Computed values

crystal, symmetry, functional, ΔH_f [eV atom⁻¹]
AcNpO4, C2/c, DFT-r2SCAN, -3.55
RbBiF6, R-3m, DFT-PBE, -2.21
Rb2CuMnBr6, Pbam, r2SCAN+rVV10, -1.31
CoHfF6, P-1, r2SCAN+U, -3.41